Computed values

1. YAuO3 (R-3c): hybrid DFT (HSE06) theoretical energy band gap 0.00 eV
2. tetragonal Ni5Co2Sn (I4/mmm): DFT (LDA) theoretical energy band gap 0.00 eV
3. tetragonal Mo4AlSn (I422): PBEsol+DMFT theoretical energy band gap 0.00 eV
4. tetragonal ZrTi2N3 (I4/mmm), ε_[110] = -1.5%, uniaxial: hybrid DFT (HSE06) theoretical energy band gap 0.00 eV
5. CoAg3Au2Sn8 (Pm): r2SCAN+rVV10 theoretical energy band gap 0.00 eV
6. trigonal Pb3SSe2 (P-3m1), +1.5% (0001) biaxial strain: DFT (r2SCAN) theoretical energy band gap 0.54 eV
7. rhombohedral InSc3N4 (R3m), +1.2% (0001) biaxial strain: evGW0@r2SCAN theoretical energy band gap 2.59 eV
8. tetragonal CsAuSe2 (P4/mbm), pressure: 2 GPa: evGW0@r2SCAN theoretical energy band gap 2.18 eV
9. LiBaCa3B3N6 (R-3m): LAK theoretical energy band gap 3.58 eV
10. trigonal MgCdZn4Se6 (P3m1), ε_[1-100] = -1.5%, uniaxial: hybrid DFT (HSE06) theoretical energy band gap 1.94 eV
11. NiPtCuAl3 (Pmm2), at 2.5 GPa: DFT (r2SCAN) theoretical energy band gap 0.00 eV
12. monoclinic WReS2Te2 (Cm), pressure: 2 GPa: BEEF-vdW theoretical energy band gap 0.00 eV
13. tetragonal Pb2CdSnTe4 (P4mm), P4mm ordering, 29% unlike pairs: DFT (PBEsol) theoretical energy band gap 0.00 eV
14. cubic Ti3Sn (Pm-3m), cell parameters taken from Sc3Sn: LDA (VWN) theoretical energy band gap 0.00 eV
15. rhombohedral Cr4TiC5 (R-3m): DFT (r2SCAN) theoretical energy band gap 0.00 eV
16. SrAgSb (P-6m2), on the lattice of BaAgSb: vdW-DF3-opt2 theoretical energy band gap 0.00 eV
17. rhombohedral Cd5Zn2Te7 (R3m): hybrid DFT (HSE06) theoretical energy band gap 1.56 eV
18. trigonal CoNi2In3 (P-3m1): rVV10 theoretical energy band gap 0.00 eV
19. Na2H4ScO4Cl (P4/nmm), on the lattice of Na2H4AlO4Cl: evGW0@r2SCAN theoretical energy band gap 7.78 eV
20. orthorhombic SnSe (Imm2): DFT (LDA) theoretical energy band gap 0.00 eV; vs lab value: SnSe (phase not stated): band gap = 0.9 eV (indirect, bulk)
21. tetragonal CTe2 (P42/mnm), pressure: 1.5 GPa: r2SCAN0 theoretical energy band gap 1.29 eV
22. Pd4Cd3Al (I4/mmm): vdW-DF-cx theoretical energy band gap 0.00 eV
23. orthorhombic In4AlP4Sb (Imm2): DFT (r2SCAN) theoretical energy band gap 0.69 eV
24. B2 PdAl (Pm-3m): HISS theoretical energy band gap 0.00 eV
25. trigonal Ba2PbS3 (P-3m1): hybrid DFT (HSE06) theoretical energy band gap 2.83 eV
26. monoclinic In2SeS (P21/m): DFT (LDA) theoretical energy band gap 0.45 eV
27. monoclinic C10H2I2O2S2 (P21/c), pressure: 6 GPa: HSE12 theoretical energy band gap 0.92 eV
28. tetragonal Ca5Ga4Pb (P4/mmm): DFT (PBEsol) theoretical energy band gap 0.00 eV
29. cubic Zn2Pd6B (Fm-3m): rVV10 theoretical energy band gap 0.00 eV
30. Ca2IrGaO6 (C2/m), +1.5% biaxial strain in the (010) plane, other dimensions held: GAM theoretical energy band gap 0.00 eV
31. NaLiSc2S4 (P3m1): GW (G0W0 from r2SCAN) theoretical energy band gap 3.16 eV
32. orthorhombic NbNi2 (Immm): BLYP theoretical energy band gap 0.00 eV